Compound	Symmetry	System	Theory	Result
ZrPbO3	Pbam, orthorhombic	interstitial Na	r2SCAN meta-GGA	sodium Bader net charge at a total defect charge of +1 0.82 e
zircon-type HfSiO4	-	Na substituting for Si	r2SCAN meta-GGA	sodium Bader net charge at a total defect charge of +3 0.87 e; sodium Bader net charge at a total defect charge of +2 0.85 e; sodium Bader net charge at a total defect charge of 0 0.85 e; sodium Bader net charge at a total defect charge of -2 0.86 e; sodium Bader net charge at a total defect charge of -3 0.84 e